Simulation summary

- ZrTiSe (space group P4/nmm): DFT (r2SCAN) imaginary part of the dielectric constant due to interband transitions at 3 eV 12, imaginary part of the dielectric constant due to interband transitions at 5 eV 8.6
- Y6InTe5 (space group C2/m): r2SCAN+rVV10 atomic volume 29.2 Å³ per atom
- CaPd$_{8}$Ga$_{4}$ (space group I4/mmm): DFT (r2SCAN) mean Bader atomic volume of calcium 12.8 Å3, mean Bader atomic volume of palladium 17.8 Å3, mean Bader atomic volume of gallium 12.4 Å3
- CaNiRuP2 (space group I-4m2): DFT (r2SCAN) Ni 3d PDOS per atom integrated over occupied states 8.9, band center ε_3d − E$_{F}$ of occupied Ni states -2.70 eV, Ru 4d PDOS per atom integrated over occupied states 7.6, band center ε_4d − E$_{F}$ of occupied Ru states -3.25 eV, P 3p PDOS per atom integrated over occupied states 3.8, band center ε_3p − E$_{F}$ of occupied P states -5.08 eV